With r2SCAN, we obtain for Cu2Sb (P4/nmm) a compression modulus of 102 GPa.
Calculations on an isolated Li solute atom in YZr<sub>2</sub>N<sub>3</sub> (I4/mmm) with r2SCAN yield an enthalpy of solution of Li of -1.11 eV, an enthalpy of dissolution per Li atom at saturation of -0.01 eV and a Li impurity relaxation volume Ω<sub>rel</sub> of -0.9 Å3.
With r2SCAN, we obtain for SrRh6B4 (P6/mmm) a compression modulus of 194 GPa.
Calculations on C15 HfW<sub>2</sub> (1 0 0) with r2SCAN yield a specific surface energy of 3.50 J m-2.
With HSE06, we obtain for Be7CdSi8As4P12 (P1) a net spin moment of 0.00 μ_B/atom.
Calculations on ordered Ga<sub>0.75</sub>Al<sub>0.25</sub>P (P-43m) with r²SCANh yield a net spin moment of 0.00 μ_B/atom.
With r2SCAN, we obtain for ordered ScMg<sub>0.75</sub>Zn<sub>0.25</sub> (P4/mmm) (remark: the magnetic order is undecided) a net spin moment of 0.00 μ_B/atom.
With r2SCAN, we obtain for Ti<sub>2</sub>NbMo<sub>2</sub> (10-10) (R-3m) an E<sub>vac</sub> − E<sub>F</sub> of 3.82 eV.